{"compound": "PbTiH4", "space_group": "#166", "method": "HISS", "calculated E_gap [eV]": 0.00}
{"compound": "Ag2CuPO4", "space_group": "#1", "system": "+1.6% uniaxial strain along [001], other dimensions held", "method": "HSE", "calculated E_gap [eV]": 1.74}
{"compound": "C14H6Mn2O6", "space_group": "#2", "system": "at 6 GPa", "method": "HSE06+D3", "calculated E_gap [eV]": 3.96}
{"compound": "Hf2Si6C7Ge", "space_group": "#160", "method": "GGA-PBEsol", "calculated E_gap [eV]": 0.00}
{"compound": "InAl2AsSb2", "space_group": "#8", "method": "DFT-LDA", "calculated E_gap [eV]": 0.63}
{"compound": "ZrTi3O8", "space_group": "#6", "system": "+2.4% uniaxial strain along [010]", "method": "HSE", "calculated E_gap [eV]": 4.11}
{"compound": "TiIr5", "space_group": "#216", "system": "on the lattice of TiCo5", "method": "mTASK", "calculated E_gap [eV]": 0.00}
{"compound": "Bi2In2Te3S3", "space_group": "Pm", "method": "r2SCAN+D3(BJ)", "calculated E_gap [eV]": 0.71}
{"compound": "C18H14O2Se2", "space_group": "#2", "method": "HSE06+D3(BJ)", "calculated E_gap [eV]": 1.16}
{"compound": "Ta5Cr4", "space_group": "#139", "method": "AM05", "calculated E_gap [eV]": 0.00}
{"compound": "Mg4Ge3Se5Te2", "space_group": "#160", "method": "SCAN0", "calculated E_gap [eV]": 1.68}
{"compound": "GdLuO3", "space_group": "#194", "system": "on the lattice of GdScO3", "method": "HSE", "calculated E_gap [eV]": 4.72}